Computed values

At the DFT-PBEsol level, the (100) surface plane of Ir-Pt compound IrPt (P4/nmm, #129) (thickness t = 5.5 Å) shows a mean density of states in a window of roughly ±0.2 eV centred on E_F of 1.149 states/eV per atom.